DFT results

r2SCAN on r2SCAN+rVV10 geometries gives a C atom (bonded to 3 H and C; C-C 1.48 Å) of intact adsorbed acetone on SiO2 (amorphous, dried, strained and exposed Si, free OH: 1.4/nm²) (coverage 0.69 × 10¹⁴ cm⁻²) (remark: one small patch, and a learned potential made the glass; the surface is metastable, as it has a lower form; at best metastable, as a reacted form is lower; less sure, as electrons probably drifted into a level that the hole pulls down) a final-state partial charge on C from Bader analysis, including the charge of the core hole of -1.10 e and a number of electrons gained by the adsorbate on core-hole formation from Bader analysis, which overestimates the charge transfer of 0.12.
LAK ΔSCF on r2SCAN geometries gives a Ga atom (with a share of the trapped electrons; neighbours O at 1.84, 1.84 and 2.00 Å; nearest metal Ga at 2.42 Å; 3.32 Å from the defect) at interstitial H (charge -1; as a hydroxyl; nearest metals Zn at 2.5 Å, Ga at 2.7 Å, In at 2.9 Å, Ga at 3.3 Å and Ga at 3.6 Å) in a-InGaZnO4 at a low density of 5.24 g/cm³ (remark: not checked against measurements; a learned potential made the glass; metals trap two of the electrons, and in HSE06 such forms are almost never as stable as charge +1; includes a lasting rearrangement of the glass; without the cell's charged background, about 0.2 eV higher per unit of positive charge) a Ga 2p core-level binding energy shift relative to the Ga average in the defect-free film of -0.30 eV.
DD-r2SCAN predicts that the point defect Fe_Al in wurtzite aluminum nitride (minimum-energy configuration at every charge state) (remark: not checked against measurements) has a lowest diagonal component of the elastic dipole tensor in its principal axes, for charge state -1 and a Fermi level at the valence band edge (positive if it swells the crystal) of 0.7 eV, a P_2 (principal elastic dipole components ordered P_1 ≤ P_2 ≤ P_3, positive = expansive), q = -1, E_F = E_VBM of 11.3 eV and a P_max(q = -1, E_F = E_VBM), largest eigenvalue of the elastic dipole tensor (positive = expansion) of 11.3 eV.
PBEsol (partly with r2SCAN force constants) + T-matrix and Boltzmann transport gives the point defect F_i in 4H-silicon carbide (4H, q = -1, n_def = 1×10²⁰ cm⁻³, without phonon-carrier scattering, isotropic average) (remark: the same calculation in r2SCAN missed its lab check on dopants that give free carriers; the defect's scattering is probably a little low; from a small supercell, whose images affect the defect strongly) a κ_lat at 300 K with defect-induced IFC changes alone (defect mass set to zero) of 330 W/(m K).
DFT-r2SCAN predicts that the B_Si–Sn_Si pair in diamond cubic silicon (charge -1, C3v symmetry, local vibrational mode: the 2nd highest of 2) has a harmonic wavenumber of 564 cm^-1, a harmonic frequency calculated in the 64-atom host supercell with one k-point of 545 cm^-1 and a harmonic vibrational frequency with the defect's ¹¹B replaced by ¹⁰B of 587 cm^-1.
harmonic transition-state theory on r2SCAN+rVV10//rev-vdW-DF2 gives Al(CH3)3Cl* + WCl4* → Al(CH3)2Cl* + W(CH3)Cl4* on W(110) (remark: the same calculation in rev-vdW-DF2 missed its lab check on barriers; a bond is so stretched that an adsorbate may be little more than its pieces; the barrier may be far too high, as the path may not begin at the reactant's lowest pose; the path may not begin at the reactant's pose; only an estimate, as no saddle converged) a log10 of the forward rate constant in s⁻¹ at 200 °C, per site at unit coverages of -7.1, a log10 of the forward rate constant in s⁻¹ at 300 °C, per site at unit coverages of -3.4 and a log10 of the forward rate constant in s⁻¹ at 400 °C, per site at unit coverages of -0.8.
r2SCAN on HSE06 geometries gives the point defect B_i in m-hafnium dioxide (charge -2, spin 1/2, about C1 symmetry, nucleus: O with 1 B at 1.48 Å and 3 Hf at 2.08 to 2.24 Å, 1.48 Å from the atom with the most spin) (remark: this charge is never the stable one) an eQV_zz/h at the ¹⁷O nucleus of -1.94 MHz and a spin density integrated over the atom's Voronoi cell of 0.086 electrons.
vdW-DF2 predicts that pyridine adsorbed on Ru(0001), with a quarter layer of O in hcp hollows (2×2) (coverage 0.99 per nm², intact) (remark: not checked against measurements) has an E_ads (negative for stable adsorption) of -1.12 eV.
DFT-HSE06 predicts that zirconium tin carbide MAX phase (at the r2SCAN equilibrium geometry) has a ballistic-limit conductance per cross-sectional area, current crossing the (0001) plane of 0.344 ×10¹⁵ S/m², a ballistic-limit conductance per cross-sectional area, current crossing the (10-10) plane of 0.549 ×10¹⁵ S/m², a ballistic-limit conductance per cross-sectional area, current crossing the (11-20) plane of 0.553 ×10¹⁵ S/m² and a ballistic-limit conductance per cross-sectional area, current crossing the (10-11) plane of 0.550 ×10¹⁵ S/m².
r2SCAN on r2SCAN+rVV10 geometries predicts that intact adsorbed Ti(NMe2)4 on pristine molybdenum (110) substrate (coverage 0.89 × 10¹⁴ cm⁻²) has a surface work function in the presence of the adsorbate of 3.04 eV.
PBEsol ΔSCF on r2SCAN+rVV10 geometries predicts that a Sn atom (in F3Sn; bonded to 3 F, and to 2 O of the surface) of reacted SnF4 (split into F3HOSn (with OH from the slab, on O) and F (on Al)) on hydroxylated α-Al2O3(0001), with 15.3 bridging OH per nm² (coverage 0.73 per nm²) (remark: not checked against measurements; other products may be lower; less sure, as electrons probably drifted into a level that the hole pulls down) has a Sn 3d5/2 chemical shift referenced to the tin atom bonded to 4 F in the free SnF4 molecule of -4.00 eV.
DFT-r2SCAN predicts that a Zn atom (bonded to 5 O; 2.87 Å from the defect) at interstitial H (charge +1; as a hydroxyl; nearest metals Zn at 2.3 Å, Ga at 2.4 Å, Ga at 2.7 Å, Zn at 2.9 Å and Zn at 3.1 Å) in amorphous In-Ga-Zn-O (In:Ga:Zn = 1:1:2) (remark: such values missed their lab check; a learned potential made the glass; includes a lasting rearrangement of the glass) has a ⁶⁷Zn quadrupole coupling constant (C_Q) of 32.5 MHz and a η_Q of 0.11.